ThCoSn in P-62m, (11-21) surface, ending in CoSn over Th
functional: DFT-r2SCAN
electron work function: 4.0 eV

ThCoGa in #189, (0001) surface, Th3Co-terminated, with Co2Ga3 beneath
functional: DFT-r2SCAN
electron work function: 3.3 eV

La2Ni4SnSb3 in #115, (100) surface, LaNi2SnSb-terminated, with LaNi2Sb2 beneath
functional: DFT-r2SCAN
electron work function: 4.0 eV

ZrRuIrGa in #216, (100) surface, ZrGa-terminated, with RuIr beneath
functional: DFT-r2SCAN
electron work function: 3.6 eV

YMgZn in #189, (10-10) surface, Y-terminated, with Zn beneath
functional: DFT-r2SCAN
electron work function: 3.1 eV

La5Rh2 in #15, (100) surface, La-terminated, with Rh beneath
functional: DFT-r2SCAN
electron work function: 2.5 eV

RhAsO4 in #109, (101) surface, As-terminated, with O beneath
functional: DFT-r2SCAN
electron work function: 5.2 eV

Hf2S in #164, (01-11) surface, Hf-terminated, with S beneath
functional: DFT-r2SCAN
electron work function: 3.6 eV

ZrCuGe2 in #129, (112) surface, Ge-terminated, with Zr2Cu2Ge2 beneath
functional: DFT-r2SCAN
electron work function: 4.5 eV

Ba4Sc3O10 in #139, (001) surface, O-terminated, with Ba beneath
functional: DFT-r2SCAN
electron work function: 4.2 eV

PaPt5 in #216, (111) surface, terminated by 3 Pt, with Pt beneath
functional: DFT-r2SCAN
electron work function: 5.3 eV

CaNi4B in P6/mmm, (10-10) surface, ending in NiB over 4 Ni
functional: DFT-r2SCAN
electron work function: 5.3 eV

TaRu3 in P-6m2, (10-10) surface, ending in TaRu over 2 Ru
functional: DFT-r2SCAN
electron work function: 4.5 eV

SrIrO4 in #57, (010) surface, terminated by a half layer of O, with Sr beneath
functional: DFT-r2SCAN
electron work function: 4.6 eV

Mg3Mn2Al18 in #227, (100) surface, terminated by 2 Al, with 4 Al (out of MgAl4) and 2 Al beneath
functional: DFT-r2SCAN
electron work function: 4.4 eV

Sc3Ni2RhSn3 in #189, (10-10) surface, terminated by a half layer of ScRhSn, with Sn beneath
functional: DFT-r2SCAN
electron work function: 4.2 eV

Hg3TeS2 in #9, (110) surface, Hg-terminated, with S and Hg beneath
functional: r²SCAN+rVV10
electron work function: 4.4 eV

Cu3Au-type NaPb3, (110) surface, terminated by a half layer of Pb, with NaPb beneath
functional: DFT-r2SCAN
electron work function: 3.7 eV

ZrIrSn in #189, (10-10) surface, Zr-terminated, with Ir beneath
functional: DFT-r2SCAN
electron work function: 4.0 eV

Ag2Mn3V3O12 in #15, (010) surface, terminated by Ag3O2 (out of Ag4O4), with 2 O beneath
functional: DFT-r2SCAN
electron work function: 4.1 eV

NiPt3 in #139, (101) surface, Pt-terminated, with Pt and Pt beneath
functional: DFT-r2SCAN
electron work function: 5.4 eV

Sr3Fe2RuO9 in #164, (01-12) surface, terminated by a half layer of O, with 0.5 Ru (out of SrRuO), a half layer of O and SrFeO beneath
functional: DFT-r2SCAN
electron work function: 4.9 eV

Sc5Si2Te in #140, (001) surface, terminated by a half layer of Te, with 2 Sc beneath
functional: DFT-r2SCAN
electron work function: 3.6 eV

antiperovskite Ca3SnO in Pm-3m, (210) surface, ending in half a plane of CaSn over Ca2O
functional: DFT-r2SCAN
electron work function: 3.0 eV

Ho3Al2 in #136, (100) surface, terminated by 2 Al, with Ho beneath
functional: DFT-r2SCAN
electron work function: 3.5 eV

BaSc2Bi2S in P4/mmm, (001) surface, ending in half a plane of Ba over Bi
functional: r²SCAN+rVV10
electron work function: 2.5 eV

Ti6Ge5 in Ibam, (011) surface, ending in Ge over Ti
functional: DFT-r2SCAN
electron work function: 4.3 eV

Y3Mg3Ir2Pd in #189, (10-10) surface, Y-terminated, with Ir beneath
functional: DFT-r2SCAN
electron work function: 3.0 eV

Ta2Ge in #62, (001) surface, Ta-terminated, with Ge beneath
functional: DFT-r2SCAN
electron work function: 4.4 eV

ThBi2 in P4/nmm, (100) surface, ending in half a plane of ThBi2 over ThBi2
functional: r²SCAN+rVV10
electron work function: 3.9 eV

Si2BAs in I-42d, (001) surface, ending in BAs over 2 Si
functional: DFT-r2SCAN
electron work function: 5.3 eV

L12 Fe3Ge, (110) surface, FeGe-terminated, with 2 Fe beneath
functional: DFT-r2SCAN
electron work function: 4.3 eV